When heavily copper-doped ZnSe (F-43m, 1.4×10²¹ dopant atoms/cm³ on 6.25% of the zinc sites) (periodic array of neutral dopants, at the undoped r2SCAN lattice, no spin-orbit coupling) is calculated with HSE06 on r2SCAN geometries (remark: not checked against measurements), the mean energy of the lowest minority-spin Cu d level in the valence band (above the valence band edge) is -0.470 eV, the bottom of the lowest minority-spin Cu d level in the valence band (above the valence band edge) is -0.470 eV, the top of the lowest minority-spin Cu d level in the valence band (above the valence band edge) is -0.470 eV, the filling of the lowest minority-spin Cu d level in the valence band is 100 % and the share on Cu of the lowest minority-spin Cu d level in the valence band is 41 %.